Calculated properties

Q: What does r2SCAN meta-GGA give for ordered In0.875Al0.125As in #38?
A: The D_calc is 5.360 g/cm^3, the average distance from each atom to its closest neighbor is 2.583 Å, the lattice parameter a is 8.563 Å, the unit-cell parameter b is 8.563 Å, the lattice parameter c is 12.08 Å and the ⟨dNN⟩ (As site, 4-fold coordination) is 2.621 Å.

Q: What does r2SCAN meta-GGA give for CaLi in #221?
A: The D_calc is 1.214 g/cm^3, the average distance from each atom to its closest neighbor is 3.470 Å, the lattice parameter a is 4.006 Å and the ⟨dNN⟩ (Li site, 8-fold coordination) is 3.470 Å.

Q: What does r2SCAN meta-GGA give for Sr2CoAl in #160?
A: The D_calc is 3.393 g/cm^3, the average distance from each atom to its closest neighbor is 2.838 Å, the lattice parameter a is 4.195 Å, the lattice parameter c is 25.16 Å and the ⟨dNN⟩ (Co site, 3-fold coordination) is 2.422 Å.

Task: estimate the r2SCAN meta-GGA result for CsCdAlP2 in #12.
Answer: D_calc 3.904 g/cm^3, average distance from each atom to its closest neighbor 2.691 Å, lattice parameter a 13.73 Å, unit-cell parameter b 4.146 Å, lattice parameter c 10.11 Å and conventional-cell β 98.66 °

Task: estimate the r2SCAN meta-GGA result for Hg5ZnSe3Te3 in #156.
Answer: D_calc 7.431 g/cm^3, average distance from each atom to its closest neighbor 2.669 Å, lattice parameter a 4.453 Å, lattice parameter c 21.96 Å and ⟨dNN⟩ (Hg site, 4-fold coordination) 2.754 Å

Task: estimate the HSE06+D3 result for tin tetrahydride (SnH4) in #217.
Answer: D_calc 2.307 g/cm^3, average distance from each atom to its closest neighbor 1.704 Å and ⟨dNN⟩ (Sn site, 4-fold coordination) 1.704 Å

Q: What does r2SCAN meta-GGA give for Hf4CoGa in #124?
A: The D_calc is 12.41 g/cm^3, the average distance from each atom to its closest neighbor is 2.669 Å, the lattice parameter a is 6.477 Å, the lattice parameter c is 5.375 Å and the ⟨dNN⟩ (Co site, 10-fold coordination) is 2.670 Å.

Task: estimate the r2SCAN meta-GGA result for Ta2Ga3 in P-1.
Answer: D_calc 11.63 g/cm^3, average distance from each atom to its closest neighbor 2.714 Å, lattice parameter a 3.647 Å, unit-cell parameter b 5.018 Å, lattice parameter c 5.134 Å and ⟨dNN⟩ (Ta site, 9-fold coordination) 2.798 Å